First-principles data

* In₃Y₅ (#15), Hf_Y (6-fold site), 1 out of 20: r2SCAN-L (remark: doubtful: the average over energy may be far from the value at the Fermi level itself, and can even change the other way) density of states within about 0.4 eV of the Fermi level 0.925 states/eV per atom
* In₄AuRh (#123), (101) slab, 14.8 Å thick: r2SCAN meta-GGA (remark: doubtful) density of states within about 0.2 eV of the Fermi level 0.457 states/eV per atom
* ordered Hf₀.₆Ti₀.₄S₂ (#12), two-dimensional (2D) nanosheet, 1-layer slab: rVV10 energy of formation -1.49 eV per atom
* BaTeO₄ (#14), S_O (site 2 of 4), 1 out of 32: evGW@r2SCAN calculated widest gap near the Fermi level 5.511 eV, calculated gap between filled and empty levels 5.511 eV
* In6Ga2P2As5Te (Cm), close pair: DFT-LDA (remark: doubtful: it includes the strain energy of another functional's geometry) interaction energy of the pair (negative for attraction) 0.288 eV
* HfRuSi (Pnma): DFT (PBEsol) calculated band gap 0.00 eV
* Si₂CGe (#8): HSE12 density of states within about 0.4 eV of the Fermi level 0.105 states/eV per atom
* InPdTi (#189), (101̄0) slab, 4.4 Å thick: SevenNet-l3i5 (machine-learned potential) surface energy 1.07 J/m²
* Li₃SbO₄ (#13): DFT-LDA mean electron mass 0.56 electron masses
* SnAl₂Sr₃O₉ (#164): r2SCAN meta-GGA energy of formation -2.75 eV per atom
* AmOCl (#129): DFT (PBEsol) largest spin moment on one atom 5.333 μB
* InAs (#136), (001) slab, 4.3 Å thick: HSEsol ionization potential 5.84 eV [measured: InAs (F-43m): ionisation energy = 5.3 eV (photoemission threshold)]
* MgK₂H₃F (#71), (100) slab, 9.9 Å thick: HSE06 hybrid DFT ionization potential 4.78 eV
* InAsS₃ (#71): HSE06 hybrid DFT volume 27.6 Å³ per atom
* W₂Mo₄Si₃ (#5): HSE06 hybrid DFT calculated band gap 0.00 eV
* In₂PtPd (#123): optB88-vdW volume 18.4 Å³ per atom